Task: estimate the r2SCAN result for the Σ29 (423)[11-2] symmetric tilt grain boundary in L12 Al3Sc.
Answer: r_max of interstitial sites (site centre to nearest nucleus) 2.39 Å

Task: estimate the ωB97M-V//PBE0-D3(BJ) result for the gas-phase reaction CuMe → Cu + Me.
Answer: bond dissociation enthalpy (BDE) at 298 K 243.4 kJ/mol, Gibbs free energy change of the reaction at 298 K and 1 bar 209 kJ/mol, Gibbs free energy change of the reaction at 500 K and 1 bar 185 kJ/mol and Gibbs free energy change of the reaction at 700 K and 1 bar 161 kJ/mol

Q: What does harmonic transition-state theory on r2SCAN+rVV10//rev-vdW-DF2 give for the reaction Al(C2H5)2F* → Al(C2H5)F* + C2H5* on Al-terminated RuAl(100) (remark: the same calculation in rev-vdW-DF2 missed its lab check on barriers)?
A: The log₁₀ of the forward rate constant kf (s⁻¹) at 200 °C is 0.0, the log₁₀ of the forward rate constant kf (s⁻¹) at 300 °C is 2.3, the log₁₀ of the forward rate constant kf (s⁻¹) at 400 °C is 3.8, the log10 of the site-normalized backward rate constant in s⁻¹ at unit coverages, 300 °C is 7.2 and the log10 of the reaction probability per gas-surface collision at 300 °C is 0.0.

Task: estimate the r2SCAN-D4//PBE0-D3(BJ) result for the gas-phase reaction SnF2Cl2 → SnFCl2 + F.
Answer: bond dissociation enthalpy (BDE) at 298 K 443.1 kJ/mol

Task: estimate the scalar-relativistic r2SCAN result for a pair of neutral Mo and Tc atoms in vacuum (spin treatment: unrestricted, state: lowest found).
Answer: S² expectation value at an internuclear distance of 0.7 Å 3.76, S² expectation value at an internuclear distance of 0.8 Å 0.96, S² expectation value at an internuclear distance of 0.9 Å 0.77, S² expectation value at an internuclear distance of 1 Å 0.77, S² expectation value at an internuclear distance of 1.1 Å 0.89 and S² expectation value at an internuclear distance of 1.2 Å 0.96

Task: estimate the LAK on r2SCAN geometries result for a Ga atom (bonded to 4 O; to 5 O without the defect; 2.26 Å from the defect) at an O vacancy holding one H (charge +1; as H on metal; the missing O was bonded to 2 Ga and 2 Zn; nearest metals Ga at 1.8 Å, Ga at 2.3 Å, Zn at 2.3 Å, Zn at 2.5 Å and Zn at 3.2 Å) in amorphous mixed oxide of indium, gallium and zinc in the atomic proportions 1:3:6 (remark: such values missed their lab check; a learned potential made the glass).
Answer: ⁷¹Ga quadrupolar coupling constant C_Q 10.6 MHz

Q: What does r2SCAN+rVV10 give for a ferroelectric o-phase (Pca21) Hf0.5Zr0.5O2 (001) layer between two grounded W (110) contacts (8 cation planes thick, ordered alloy, bcc W strained to fit the film, abrupt single-domain model, polarization counted from cubic fluorite, with 1/6 O removed for each outermost cation at its top interface, polarized away from the top interface) (remark: not checked against measurements)?
A: The out-of-plane polarization Pz of the film's central structure, evaluated at zero field with cubic fluorite as the reference is 59.3 μC/cm2, the mid-film electric displacement is 60.1 μC/cm2, the strain normal to the interface at the film's mid-thickness, taking bulk with the same in-plane lattice as zero is -0.3 % and the mean bulk cation–anion polar displacement along the out-of-plane direction is 0.29 Å.

Task: estimate the scalar-relativistic ωB97M-V result for a pair of neutral Rb and Pt atoms in vacuum (lowest potential curve found, separated-atom asymptote set to zero) (remark: not checked against measurements).
Answer: energy relative to the separated atoms at R = 0.8 Å 626.0 eV, energy relative to the separated atoms at R = 0.9 Å 382.4 eV and energy relative to the separated atoms at R = 1 Å 235.7 eV

Task: estimate the r2SCAN+rVV10 result for the reaction PH3(g) → PH2* + H* (dissociative adsorption; PH2 goes to the Si atom and H to the P atom) at the two atoms of one dimer (bare Si and bare P) on clean Si(001)-(2×1) (surface supercell of 2.36 nm²) (remark: the adsorbed state is at another site).
Answer: zero-point energy correction to the activation energy from the adsorbed state -0.10 eV and zero-point energy correction to the adsorption energy before reaction 0.09 eV

Q: What does ωB97X-D3(BJ) give for gaseous B(SiMe3)Cl2⁻ (doublet, anion of: dichloro(trimethylsilyl)borane)?
A: The zero point energy (ZPE) is 3.166 eV.

Q: What does PBE0-D3(BJ)//ωB97X-D3(BJ) give for the gas-phase dissociative ionization e⁻ + MoCl4 → MoCl3 + Cl⁺ + 2 e⁻ (remark: not checked against measurements)?
A: The thermochemical onset at 0 K is 16.40 eV.

Q: What does HSE06 give for 2N_Se (adjacent sites, opposite Se planes) in freestanding 1L 2H-WSe2 (remark: such values missed their lab check)?
A: The (0/−) defect level above the top of the valence band is 1.34 eV, the (0/−) defect level below the bottom of the conduction band is 0.73 eV, the (0/-1) transition level referenced to vacuum is -4.13 eV, the (−/2−) defect level above the top of the valence band is 1.71 eV, the (−/2−) defect level below the bottom of the conduction band is 0.37 eV and the (-1/-2) transition level referenced to vacuum is -3.77 eV.

Q: What does rev-vdW-DF2 give for the reaction cyclo[C(CH3)(SiCl2)CHCHCHCH]* → (MeCp)* + SiCl2* on Si-terminated PtSi(011) (axes b < a < c) (remark: not checked against measurements)?
A: The energy change of the surface reaction, each species adsorbed on its own is 0.43 eV.

Task: estimate the HSE06 result for a nearest-neighbor v_O–v_O pair in quartz-type GeO2 (charge -1, spin 1/2, about C2 symmetry, nucleus: O with 2 Ge at 1.72 to 1.81 Å, 4.15 Å from the atom with the most spin, mean of 2 alike).
Answer: p-orbital spin population in the atom's PAW sphere 0.040 electrons

Q: What does r2SCAN give for C_Si in beta-Si3N4 (charge -2, atom: C with 3 N at 1.51 to 1.53 Å and 1 Si at 1.94 Å, part of the defect)?
A: The ground-state q_Bader(C) is 0.45 e.

Q: What does LAK on r2SCAN geometries give for an O atom (bonded to 2 In, 1 Ga and 1 Zn; 3.57 Å from the defect) at an O vacancy holding two H (charge 0; as two H on metals; the missing O was bonded to 3 In; nearest metals In at 2.0 Å, In at 2.2 Å, In at 2.5 Å, Zn at 2.6 Å and In at 3.6 Å) in amorphous In-Ga-Zn oxide (In:Ga:Zn = 3:1:1) (remark: such values missed their lab check; a learned potential made the glass)?
A: The C_Q(¹⁷O) is 2.92 MHz.

Q: What does LC-ωPBE-D3(BJ)/SMD//B3LYP-D4 with no outer waters and a literature proton hydration energy give for the aqueous equilibrium [TiCl(OH)(H2O)4]²⁺ + Cl⁻ + H⁺ ⇌ [TiCl2(H2O)4]²⁺ + H2O (remark: not checked against measurements, and ωB97M-V/SMD's mean absolute error on binding constants is 8.1 log units)?
A: The logarithmic equilibrium constant log K at 25 °C is -4.8.

Task: estimate the scalar-relativistic ωB97M-V result for a pair of neutral Zr and Au atoms in vacuum (lowest-energy state found, zero impact parameter, as a function of c.m. collision energy) (remark: not checked against measurements).
Answer: minimum interatomic separation R_min in a collision at 1 eV 1.993 Å, minimum interatomic separation R_min in a collision at 3 eV 1.892 Å, minimum interatomic separation R_min in a collision at 10 eV 1.697 Å, minimum interatomic separation R_min in a collision at 30 eV 1.467 Å, minimum interatomic separation R_min in a collision at 100 eV 1.200 Å and minimum interatomic separation R_min in a collision at 300 eV 0.965 Å

Task: estimate the optB88-vdW//rev-vdW-DF2 result for the reaction Ru(acac)2(CO)2(g) + 2 Al(CH3)3(g) → Ru(s) + 2 Al(acac)(CH3)2(g) + 3/4 Hacac(g) + 1/4 CO2(g) (Hacac: acetylacetone (enol), acac: acetylacetonate) (remark: this method missed its lab check, putting depositions too far uphill).
Answer: reaction energy (electronic) -4.42 eV, reaction free energy at 200 °C with each gas at 1 bar -3.96 eV, reaction free energy at 300 °C with each gas at 1 bar -3.89 eV and reaction free energy at 400 °C with each gas at 1 bar -3.81 eV

Task: estimate the RPBE//r2SCAN+rVV10 result for the reaction Y* + 3 F* + 3 SiH4(g) → Y vacancy + YH3(g) + 3 SiH3F(g) at a top Y atom (originally bonded to 8 F) on (010) YF3 (cell area 1.66 nm²) (remark: r2SCAN+rVV10 missed its lab check on which materials etch).
Answer: overall reaction energy per atom removed 7.70 eV

Q: What does r2SCAN+rVV10 give for the initially bare NiSi(010) surface (Pnma, shortest axis b) at an adsorbed F coverage of 3.5 nm⁻² (cell area 1.13 nm²) (remark: the starting surface has a lower form)?
A: The total number of ruptured back bonds in the cell is 0.0.

Q: What does ωB97M-V/SMD//B3LYP-D4 give for the first transition state in the aqueous cleavage of the B-N bond of B(OH)2-NHB(NH2)2 (a cluster model of boron nitride) by acid hydrolysis with H3O⁺ (3 further explicit waters, etchant at 1 mol/L, associative path; at this point: B-O forms)?
A: The B–N(leaving group) Wiberg bond index is 0.70, the IAO atomic charge at the B centre is 0.89 e, the IAO charge on the leaving N is -0.70 e and the forming-bond B–O Wiberg index is 0.25.

Q: What does r2SCAN-D4/SMD//B3LYP-D4 with no outer waters give for the aqueous conversion of [NbOCl2(OH)2(H2O)]⁻ (distorted octahedral, singlet) to [NbOCl2(OH)2]⁻ (square pyramidal, singlet) (liquid water as the balancing species) (remark: not checked against measurements)?
A: The standard Gibbs free energy change at 25 °C is 8.3 kJ/mol.

Q: What does r2SCAN give for an O atom (bonded to 1 In, 1 Ga and 1 Zn at 1.85 to 2.12 Å) in amorphous InGaZnO4 with a low mass density of 4.75 g cm⁻³ (quenched, defect-free, sample ID 4) (remark: such values missed their lab check; a learned potential made the glass)?
A: The C_Q(¹⁷O) is 5.86 MHz and the asymmetry parameter of the nuclear quadrupole interaction is 0.54.